DFT results

LiUNbO6 (P21/c, No. 14) | r²SCAN | theoretical least direct gap 2.33 eV
Li2MnAlH6 (P21/c, No. 14) | r²SCAN | net magnetic moment 0.00 μB per atom
Na6BeO4 (P63mc) | r²SCAN | volume 11.6 Å³ per atom
Bi2PtO4 (C2/c, No. 15) | HSE | theoretical band gap 0.29 eV
ZrVFe4Sn2 (P4/mmm) | LDA | volume 13.4 Å³ per atom
NbIBr3 (P-1) | r2SCAN+rVV10 | volume 30.7 Å³ per atom
RbCrI2F2 (P4/mmm) | r2SCAN+rVV10 | largest atomic moment 2.48 μB | magnetisation 0.00 T | lead of parallel spins over the best other order -27 meV per magnetic atom
ZrCrP (I4/mmm, No. 139) | r²SCAN | density 6.23 g/cm³ | cohesive energy 5.17 eV/atom | states at Fermi level 0.614 per eV per atom
PaPo2 (P4/nmm, No. 129), non-spin-polarized | r2SCAN+rVV10 | density 11.19 g/cm³ | cohesive energy 4.31 eV/atom | states at Fermi level 2.906 per eV per atom
CuCo3Ru4O12 (Im-3, No. 204) | PBE+U | density 6.64 g/cm³ | states at Fermi level 0.35 per eV per atom
Li7Fe2O9 (P1, No. 1) | r2SCAN+U | theoretical least direct gap 0.48 eV
HfCuGe (I4/mmm, No. 139) | r²SCAN | shear modulus 87 GPa | Young's modulus 218 GPa
MgIn2S4 (Imma) | GGA-PBE | theoretical band gap 0.24 eV
RbLuHf2O6 (Pmc21) | r²SCAN | net magnetic moment 0.00 μB per atom
AgSbBr4 (I-4m2, No. 119) | r2SCAN+rVV10 | net magnetic moment 0.00 μB per atom
RbNa2BO3 (Pmmn), gap: G0W0, wavelength: 589, thickness: 500 | G0W0@r2SCAN | theoretical band gap by G0W0 to which the spectrum is moved 6.48 eV
Sc2RuIn (P4/mmm) | GGA-PBE | net magnetic moment 0.00 μB per atom
NaPd4P2 (Cmmm, No. 65) | r2SCAN+rVV10 | bulk modulus 135 GPa | shear modulus 48 GPa | Young's modulus 128 GPa
TlCu2Se2 (I4/mmm, No. 139) | HSEsol | net magnetic moment 0.00 μB per atom
Rb2K2O(O2) (Pmmm, No. 47) | a learned potential, harmonic, on a structure that the potential relaxed and DFT didn't | lowest optical phonon at Γ (negative if imaginary) by a learned potential 46 cm⁻¹ | highest phonon at Γ without the LO shift by a learned potential 821 cm⁻¹ | lowest phonon among the waves that double the cell (negative if imaginary) by a learned potential -44 cm⁻¹ | most imaginary phonon (negative, or 0 if there is none) by a learned potential -44 cm⁻¹ | top of the phonon spectrum by a learned potential 824 cm⁻¹
Cs3Mo2Cl9 (P63/mmc, No. 194) | r2SCAN+U+rVV10 | theoretical band gap 3.63 eV
Rb2Ag(CN)2 (P-1) | r²SCAN | density 2.45 g/cm³ | energy above competing phases 262 meV/atom | cohesive energy 4.31 eV/atom
ZrTi2Cr3Ge3 (Amm2, No. 38) | r²SCAN | density 6.56 g/cm³ | energy above competing phases 58 meV/atom | cohesive energy 4.59 eV/atom | states at Fermi level 0.41 per eV per atom
LiFePt2 (P4/mmm, No. 123) | r²SCAN | density 13.98 g/cm³ | energy above competing phases -5 meV/atom | cohesive energy 4.90 eV/atom | states at Fermi level 0.31 per eV per atom